Computed values

According to DFT (r2SCAN), Fe2Pt (space group Fd-3m) has an interband part of Im ε(ω) at a photon energy of 0.5 eV of 52, an interband part of Im ε(ω) at a photon energy of 0.75 eV of 20, an interband part of Im ε(ω) at a photon energy of 1 eV of 21, an interband part of Im ε(ω) at a photon energy of 1.25 eV of 22, an interband part of Im ε(ω) at a photon energy of 1.5 eV of 24 and an interband part of Im ε(ω) at a photon energy of 2 eV of 22.
At the DFT (r2SCAN) level, SrPtCd (space group Pnma) shows an interband part of Im ε(ω) at a photon energy of 3 eV of 11 and an interband part of Im ε(ω) at a photon energy of 5 eV of 3.4.
According to DFT (r2SCAN), BaCuTe2S4 (space group I-42m) has an interband part of Im ε(ω) at a photon energy of 3 eV of 5.3 and an interband part of Im ε(ω) at a photon energy of 5 eV of 6.0.
At the DFT (r2SCAN) level, Y2Pd3Ga5 (space group Ibam) shows an interband part of Im ε(ω) at a photon energy of 0.5 eV of 70, an interband part of Im ε(ω) at a photon energy of 0.75 eV of 64, an interband part of Im ε(ω) at a photon energy of 1 eV of 42, an interband part of Im ε(ω) at a photon energy of 1.25 eV of 27, an interband part of Im ε(ω) at a photon energy of 1.5 eV of 22 and an interband part of Im ε(ω) at a photon energy of 2 eV of 14.
At the DFT (r2SCAN) level, CaPt6CuB2 (space group P6/mmm) shows an interband part of Im ε(ω) at a photon energy of 3 eV of 11 and an interband part of Im ε(ω) at a photon energy of 5 eV of 6.2.
According to DFT (r2SCAN), Sc6CuIn2 (space group P-62m) has an interband part of Im ε(ω) at a photon energy of 3 eV of 8.9 and an interband part of Im ε(ω) at a photon energy of 5 eV of 5.3.
According to DFT (r2SCAN), EuCo2Al9 (space group P6/mmm) has an interband part of Im ε(ω) at a photon energy of 3 eV of 21 and an interband part of Im ε(ω) at a photon energy of 5 eV of 7.4.
At the DFT (r2SCAN) level, LaRhAuGa2 (space group P4/nmm) shows an interband part of Im ε(ω) at a photon energy of 0.5 eV of 88, an interband part of Im ε(ω) at a photon energy of 0.75 eV of 55, an interband part of Im ε(ω) at a photon energy of 1 eV of 28, an interband part of Im ε(ω) at a photon energy of 1.25 eV of 24, an interband part of Im ε(ω) at a photon energy of 1.5 eV of 18 and an interband part of Im ε(ω) at a photon energy of 2 eV of 15.
According to DFT (r2SCAN), Ti5Si2Te2 (space group Cmce) has an interband part of Im ε(ω) at a photon energy of 0.5 eV of 88, an interband part of Im ε(ω) at a photon energy of 0.75 eV of 51, an interband part of Im ε(ω) at a photon energy of 1 eV of 40, an interband part of Im ε(ω) at a photon energy of 1.25 eV of 28, an interband part of Im ε(ω) at a photon energy of 1.5 eV of 21 and an interband part of Im ε(ω) at a photon energy of 2 eV of 15.
At the DFT (r2SCAN) level, Ti3Ta (space group Cmcm) shows an interband part of Im ε(ω) at a photon energy of 0.5 eV of 46, an interband part of Im ε(ω) at a photon energy of 0.75 eV of 37, an interband part of Im ε(ω) at a photon energy of 1 eV of 35, an interband part of Im ε(ω) at a photon energy of 1.25 eV of 29, an interband part of Im ε(ω) at a photon energy of 1.5 eV of 25 and an interband part of Im ε(ω) at a photon energy of 2 eV of 27.
According to DFT (r2SCAN), La5Ru2Bi (space group I4/mcm) has an interband part of Im ε(ω) at a photon energy of 3 eV of 16 and an interband part of Im ε(ω) at a photon energy of 5 eV of 7.8.
At the DFT (r2SCAN) level, CaGaAl (space group P4/nmm) shows an interband part of Im ε(ω) at a photon energy of 3 eV of 17 and an interband part of Im ε(ω) at a photon energy of 5 eV of 5.1.
According to DFT (r2SCAN), Pd8AuGa2 (space group Immm) has an interband part of Im ε(ω) at a photon energy of 0.5 eV of 83, an interband part of Im ε(ω) at a photon energy of 0.75 eV of 65, an interband part of Im ε(ω) at a photon energy of 1 eV of 45, an interband part of Im ε(ω) at a photon energy of 1.25 eV of 34, an interband part of Im ε(ω) at a photon energy of 1.5 eV of 29 and an interband part of Im ε(ω) at a photon energy of 2 eV of 20.
At the DFT (r2SCAN) level, ScCoBi (space group F-43m) shows an interband part of Im ε(ω) at a photon energy of 0.5 eV of 47, an interband part of Im ε(ω) at a photon energy of 0.75 eV of 15, an interband part of Im ε(ω) at a photon energy of 1 eV of 10, an interband part of Im ε(ω) at a photon energy of 1.25 eV of 5.9, an interband part of Im ε(ω) at a photon energy of 1.5 eV of 9.3 and an interband part of Im ε(ω) at a photon energy of 2 eV of 14.
At the DFT (r2SCAN) level, BaNiSi3 (space group Cmcm) shows an interband part of Im ε(ω) at a photon energy of 3 eV of 15 and an interband part of Im ε(ω) at a photon energy of 5 eV of 10.
At the DFT (r2SCAN) level, Ca2RhSn6 (space group Amm2) shows an interband part of Im ε(ω) at a photon energy of 0.5 eV of 58, an interband part of Im ε(ω) at a photon energy of 0.75 eV of 45, an interband part of Im ε(ω) at a photon energy of 1 eV of 40, an interband part of Im ε(ω) at a photon energy of 1.25 eV of 24, an interband part of Im ε(ω) at a photon energy of 1.5 eV of 19 and an interband part of Im ε(ω) at a photon energy of 2 eV of 15.